Compound	Symmetry	Case	Theory	Result
Sr2RhCu	R3m	(0001) surface	RPA, on RPBE's structures	ΔE_H* (RPA) -0.50 eV
W	Im-3m, #229	(110) face, sites: 1	RPA, on RPBE's structures	ΔE_H* (RPA) -0.80 eV; OH adsorption energy E_ads calculated within the random-phase approximation (RPA) -1.11 eV; ΔE_H* − ΔE_OH* at the RPA level 0.31 eV
Ti2Pd9Sb	P4/mmm, #123	(001) face, sites: 2	RPA, on RPBE's structures	ΔE_H* (RPA) -0.48 eV
TiVC2	R-3m, #166	(10-14) face, sites: 1	RPA, on RPBE's structures	ΔE_H* (RPA) 0.00 eV; ΔE_N* (RPA) 0.47 eV; E_ads(H) − E_ads(N) (RPA) -0.47 eV